crystal; space group; system; method; remark; result
Ni2Al3; P-3m1; D513 structure, in tension along [2-1-10], other stresses relaxed; r2SCAN; -; "transverse strain ε_[01-10] under an applied tensile strain of 1% -0.3 %; transverse strain ε_[01-10] under an applied tensile strain of 2.5% -0.7 %; transverse strain ε_[01-10] under an applied tensile strain of 5% -1.2 %; transverse strain ε_[01-10] under an applied tensile strain of 7.5% -1.6 %; transverse strain ε_[01-10] under an applied tensile strain of 10% -2.0 %; transverse strain ε_[01-10] under an applied tensile strain of 12.5% -2.4 %"
near-interface trivalent silicon (two N back bonds, one O back bond), Si4O5N2 on Si(001); -; 1.9 Å into the amorphous Si4O5N2 from interface 1, total charge 0, reaction: Si-H + H2S → Si-SH + H2; RPBE; "one path at one site in one model; an end point may not be fully relaxed; the products have a lower arrangement; not checked against measurements"; "back-reaction barrier, E_b,rev 1.90 eV; reaction energy ΔE_r (E_FS − E_IS) 0.26 eV"
uncovered (110) face of tungsten; -; "C atom (bonded to 3 H and C; C-C 1.52 Å) of intact adsorbed AlEt3, coverage 0.88 per nm²"; RPBE ΔSCF on r2SCAN+rVV10 geometries; "its lab check passed, but had no case like this; at best metastable, as a reacted form is lower"; C 1s core-level binding energy (CLBE, Fermi-level reference, aligned to one measured peak) 284.63 eV
wurtzite AlN; P63mc; S on N's site next to Zr on Al's site, charge -1, spin 1/2, about C1 symmetry, nucleus: Zr with 4 N at 2.13 to 2.50 Å and 1 S at 2.42 Å, part of the defect and with the most spin; r2SCAN on HSE06 geometries; "not checked against measurements; the ground state is unsure"; quadrupole interaction constant eQV_zz/h for zirconium-91 4.86 MHz
amorphous InGaZnO4; -; reaction In-O + HBr → In-Br + H-O of one molecule with one In-O bond, at one 2.19 Å bond picked as typical, with the attacked In bonded to 6 O, and the leaving O to 4 In at angles of 108°, 112° and 139° to the bond; r2SCAN+rVV10; "this method missed its lab check on reaction energies; a learned potential made the glass; other bonds change too; the search is unsure in glasses with a metal; the molecule falls apart with no barrier; the attacked bond doesn't fully break"; "ΔG_rxn (25 °C, each gas at 1 bar) 2.55 eV; ΔG_rxn (400 °C, each gas at 1 bar) 3.16 eV; ΔG_rxn (900 °C, each gas at 1 bar) 3.96 eV"
porous organosilicate glass (SiCOH) with two methyl groups to three Si (modelled as Si27C18O45H54); -; reaction Si-CH3 + CH3OH → Si-OCH3 + CH4 of one molecule with one Si-CH3 bond, at one 1.85 Å bond picked for a low product, with the attacked Si bonded to 3 O and 1 C, and the leaving C to 3 H and 1 Si at angles of 111°, 111° and 112° to the bond; r2SCAN+rVV10; "barely checked against measurements; the glass is a bond-switching model; probably about 0.2 eV too low, to judge by coupled cluster on molecules"; "E(TS) − E(free molecule) − E(empty glass) 1.77 eV; activation energy E_a from the lowest-energy pre-reaction state at the bond 2.21 eV"
a free-standing (-111) film of 6 cation layers cut from monoclinic (P21/c) ZrO2; -; bare, doped with 2 N for O and 1 O vacancy per 44 Å² cell, dopants in the second cation layer; PBEsol on r2SCAN+rVV10 geometries; "the same calculation in r2SCAN+rVV10 missed its lab check; includes a move of the O vacancy to the surface"; segregation energy relative to dopants at the film center (negative when segregation is favored) -0.450 eV per N
baddeleyite-type HfO2; -; W_i, net spin 1 μB at charge -3 and 0 μB at charge -4; HISS; "one charge is never the lowest (negative U); such barriers missed their lab check, and real ones can be far lower"; "E_b,n (classical, CC diagram, q = -3 before capture) 0.18 eV; Marcus barrier for electron capture in charge state -3 0.09 eV"
reaction 3 MoO2Br2(g) + 4 NH3(g) → Mo(s) + 2 MoOBr3(g) + 2 H2(g) + 2 N2(g) + 4 H2O(g); -; -; RPBE//rev-vdW-DF2; this method missed its lab check, putting depositions too far uphill; "electronic reaction energy ΔE_r 4.02 eV; reaction free energy at 200 °C with each gas at 1 bar 1.45 eV; reaction free energy at 300 °C with each gas at 1 bar 1.02 eV; reaction free energy at 400 °C with each gas at 1 bar 0.58 eV"
α-cristobalite SiO2(101) with a single-silanol density of 4.9 nm⁻²; -; band of the antisymmetric C-H stretch of CH3 bonded to C (4 modes per cell) at the reacting site after the step O-SiMe3* + AlMe2(OiPr) → O-AlMe(OiPr)* + SiMe4 (earlier: SiMe3(NMe2) binds at O-H and loses NMe2 as HNMe2), 1.6 nm² cell; rev-vdW-DF2; the product may have lower forms; average interatomic distance in the bonds that stretch 1.102 Å
gas-phase electron-impact dissociative ionization e + BCl2(NiPr2) → BCl(NiPr2)⁺ + Cl + 2e; -; -; ωB97M-V//ωB97X-D3(BJ); not checked against measurements; thermochemical threshold at 0 K 10.91 eV
4H-SiC; -; (V_C + P_C) complex, on the hexagonal site of C and the quasi-cubic site of C, net spin 0 μB at charge +1 and 1 μB at charge 0; HISS; "one charge is never the lowest (negative U); from an extrapolated curve; such barriers missed their lab check, and real ones can be far lower"; E_b,n (classical, CC diagram, q = +1 before capture) 0.12 eV
WC; P-6m2, No. 187; WC-type structure, in uniaxial strain normal to (0001), lateral lattice held; PBEsol; "not checked against measurements; in r2SCAN an instability sets in before the peak"; "σ_ideal (uniaxial strain, first true-stress peak) 110.0 GPa; engineering tensile strain at peak stress 27 %"
corundum (Al2O3); -; (H_i + Zn_Al) complex, charge +2, spin 1, about C1 symmetry, nucleus: H with 1 O at 0.99 Å, part of the defect, 2.93 Å from the atom with the most spin; HSE06; -; "¹H A-tensor principal component of least magnitude -1.51 MHz; ¹H A-tensor principal component of second-largest magnitude -3.60 MHz; largest-magnitude principal value of the ¹H hyperfine tensor 4.20 MHz"
initially clean SrO-terminated tetragonal SrTiO3(001) slab with 2.5 HBr per square nanometre adsorbed; -; 1.21 nm² cell; r2SCAN+rVV10; -; "mean net atomic charge (Bader) before modification, surface O that gains 1 added H neighbors -1.39 e; ⟨q_Bader⟩ after modification, surface O coordinated by 1 added H -1.39 e; mean length of the intact back bonds to Sr, Ti before the modification (surface O bonded to 1 H of the added atoms) 2.504 Å; mean length of the intact back bonds to Sr, Ti after the modification (surface O bonded to 1 H of the added atoms) 2.480 Å"
hexagonal La2O3; P-3m1; Al on La's site next to Y on La's site, charge +1, spin 1/2, about C1 symmetry, nucleus: Al with 4 O at 1.80 to 1.81 Å, part of the defect, 3.58 Å from the atom with the most spin; DD-PBE0 on HSE06 geometries; a lower, rearranged state exists; "e²qQ/h of ²⁷Al 8.39 MHz; atomic spin population (Voronoi partitioning) -0.001 electrons"
Cu(100) + 7.9 S/nm² (adsorbed on the bare surface); -; reaction 1/2 S2(g) → S(surface), 1.01 nm² cell; r2SCAN+rVV10; this method missed its lab check; "integral reaction energy at this coverage, averaged from zero coverage -2.28 eV; ΔE_r averaged over the coverage interval starting at 3.9 nm⁻² and ending at this coverage -1.66 eV"
uncovered (110) face of tantalum; -; "C atom (bonded to H and 2 C, and to 2 Ta of the surface; C-C 1.50 Å, C-surface Ta 2.37 to 2.45 Å) of intact adsorbed pyridine, coverage 0.81 per nm²"; RPBE ΔSCF on r2SCAN+rVV10 geometries; not checked against measurements; core-level C 1s binding-energy shift (relative to C bonded to H and 2 C in gaseous pyridine, 1.39 and 1.39 Å from its heavy neighbours, after adding the adsorbate-free surface's work function) -1.75 eV
amorphous In-Zn oxide (In:Zn = 1:2); -; "O atom (neighbours Zn at 1.97 Å (which has 4 O), In at 2.07 Å (5 O), Zn at 2.10 Å (5 O), Zn at 2.41 Å (4 O); 2.37 Å from the defect) at an O vacancy (charge +2; the missing O was bonded to 2 In and 2 Zn; nearest metals Zn at 2.3 Å, Zn at 2.3 Å, In at 2.7 Å, In at 3.0 Å and Zn at 3.0 Å)"; HSE06 on r2SCAN geometries; "such values missed their lab check; a learned potential made the glass"; "¹⁷O quadrupolar coupling constant C_Q 3.39 MHz; η (EFG) 0.10"
Ga2O3; R-3c, No. 167; corundum-type structure, in tension along [0001], other stresses relaxed; PBEsol; past the first instability in r2SCAN; "true stress at 12.5% tensile strain 33.8 GPa; true stress at 15% tensile strain 39.5 GPa; true stress at 17.5% tensile strain 44.2 GPa; true stress at 20% tensile strain 46.6 GPa; true stress at 20.7% tensile strain 46.5 GPa; true stress at 21.2% tensile strain 46.5 GPa"
Si–O scission (cluster: Si(OSiH3)(CH3)2-OSiH3, model for: low-k OSG, etchant: aq. H2F3⁻); -; 3 further explicit waters, etchant at 1 mol/L, associative path; ωB97M-V/SMD//B3LYP-D4; this method missed its lab check; "ΔG(separated reactants → reactant complex) at 25 °C 33.6 kJ mol⁻¹; Gibbs free energy of the first transition state (Si-F bond formation and 2 H transfers) relative to the separated reactants at 25 °C 67.8 kJ mol⁻¹; free energy of the adduct intermediate relative to the isolated reactants at 25 °C 62.4 kJ mol⁻¹; free energy of the second transition state (Si–O bond breaking) relative to the isolated reactants at 25 °C 65.1 kJ mol⁻¹; Gibbs free energy of the product complex relative to the separated reactants at 25 °C 25.6 kJ mol⁻¹"
TaB2; P6/mmm, No. 191; Pt_Ta; RPBE on r2SCAN geometries; not checked against measurements; solution energy of Pt relative to bulk Pt and bulk Ta 3.05 eV
amorphous oxide with a metal composition of In:Ga:Zn = 1:3:6; -; "O atom (bonded to 2 Ga and 1 Zn; 4.00 Å from the defect) at an O vacancy holding one H (charge +1; as H on metal; the missing O was bonded to 1 Ga and 3 Zn; nearest metals Zn at 1.6 Å, Ga at 2.3 Å, Zn at 2.5 Å, Ga at 3.0 Å and Zn at 3.2 Å)"; r2SCAN; "such values missed their lab check; a learned potential made the glass"; "¹⁷O quadrupolar coupling constant C_Q 5.29 MHz; η (EFG) 0.75"
B on Pd's site in amorphous Pd80Si20; -; mean over sites; r2SCAN; a learned potential made the glass; "q_Bader(B) 0.36 e; Bader volume of B 7.2 Å³; B magnetic moment 0 Bohr magnetons; minimum interatomic distance to B 2.04 Å"